First-principles data

Y5Au2 (No. 15) | r²SCAN | cell volume per atom 28.3 Å^3/atom